First-principles data

formula & symmetry & case & theory & result \\
\hline
tetragonal YScO2S & P4mm, tetragonal & electrons in the conduction band & r2SCAN+SOC & thermoelectric power at 600 K and a carrier density of 1e+18 cm⁻³ -644 μV K⁻¹; thermoelectric power at 600 K and a carrier density of 1e+19 cm⁻³ -446 μV K⁻¹; thermoelectric power at 600 K and a carrier density of 1e+20 cm⁻³ -255 μV K⁻¹; thermoelectric power at 600 K and a carrier density of 1e+21 cm⁻³ -115 μV K⁻¹ \\
monoclinic Mg2MoO4(SeO3) & P2_1, monoclinic & - & DFT (r2SCAN) & elastic constant C46 5.7 GPa \\
orthorhombic MgSnAsP & I2_12_12_1, orthorhombic & - & r2SCAN+rVV10 and r2SCAN & main Raman peak position 202 1/cm; Raman peak area percent (strongest line) 25; scattering efficiency per unit path length and solid angle of the strongest Raman peak 2000 ×10⁻⁹ per cm per sr; spectrally integrated Raman efficiency (all bands) 7900 ×10⁻⁹ per cm per sr; average electronic dielectric constant 8.83 \\
orthorhombic Ca2Ir2Cu & Immm, orthorhombic & - & PBEsol+SOC & unscreened plasma frequency 4.1 eV; rms electron speed at EF 0.55 ×10⁶ m/s; logarithmic moment ωln of the Eliashberg function 12 meV; ħω̄_2 14 meV; λ⟨ω²⟩ 55 meV²; phonon energy at 50% of the integrated e-ph coupling strength λ 12 meV \\
Ag2CdSiSe4 & I-42m & holes & HSE06+SOC & thermoelectric power at 900 K and a carrier density of 1e+18 cm⁻³ 732 μV K⁻¹; thermoelectric power at 900 K and a carrier density of 1e+19 cm⁻³ 535 μV K⁻¹; thermoelectric power at 900 K and a carrier density of 1e+20 cm⁻³ 338 μV K⁻¹; thermoelectric power at 900 K and a carrier density of 1e+21 cm⁻³ 155 μV K⁻¹ \\
trigonal BaMnIrO6 & P312, trigonal & T = 300 K & r2SCAN+U & 50% quantile of the κL-weighted phonon frequency distribution for a 100 nm grain size 68 1/cm; 90% quantile of the κL-weighted phonon frequency distribution for a 100 nm grain size 225 1/cm \\
orthorhombic SrCuScS3 & Cmcm, orthorhombic & - & DFT (r2SCAN) & atomic volume 20.1 Å³/atom \\
tetragonal YBi(AsO4)2 & I-4m2, tetragonal & valence-band holes & r2SCAN+SOC & thermoelectric power at 600 K and a carrier density of 1e+18 cm⁻³ 659 μV K⁻¹; thermoelectric power at 600 K and a carrier density of 1e+19 cm⁻³ 461 μV K⁻¹; thermoelectric power at 600 K and a carrier density of 1e+20 cm⁻³ 266 μV K⁻¹; thermoelectric power at 600 K and a carrier density of 1e+21 cm⁻³ 88 μV K⁻¹ \\